Within DFT (PBEsol), a two-dimensional crystal of Al1 Ga1 In4 Se3 Te3 (strained +0.75% along both in-plane axes) (remark: doubtful) is found to have a hole eff. mass (directional harmonic avg.) of 3.092 mₑ.

Within DFT (PBEsol), Mg1 O2 Zn1 (P-6m2) ((10-10)-plane biaxial strain: -1.5%) is found to have a hole eff. mass (directional harmonic avg.) of 1.006 mₑ, an E(ε) − E(0) of 2.820 meV/atom and a direction-averaged in-plane stress σip (positive for tension) of -2.603 GPa.

Within PBE+D3(BJ), Al1 B3 N4 (Pmm2) (at 4 GPa) (remark: doubtful) is found to have a hole eff. mass (directional harmonic avg.) of 1.157 mₑ.

Within DFT (PBE), Ge1 O4 Ti1 (F-43m) (same cell size and shape as GeSiO4) (remark: doubtful) is found to have a hole eff. mass (directional harmonic avg.) of 2.324 mₑ.

BiPb2TaO6 (Fm-3m) was studied in DFT (PBE), where its hole eff. mass (directional harmonic avg.) equals 0.337 mₑ.

Within revTPSS, Ca1 O6 Sn2 Sr1 (Fm-3m) (at 2.5 GPa) is found to have a hole eff. mass (directional harmonic avg.) of 0.973 mₑ.

Within DFT (PBE), SnSi7C8 (P3m1) is found to have a hole eff. mass (directional harmonic avg.) of 0.619 mₑ.

zirconium titanate (I-4m2) (uniaxial strain ε = +1.5% along [001]) was studied in DFT (PBE), where its hole eff. mass (directional harmonic avg.) equals 3.175 mₑ, its E(ε) − E(0) equals 0.970 meV/atom and its uniaxial normal stress (compression negative) equals 1.740 GPa.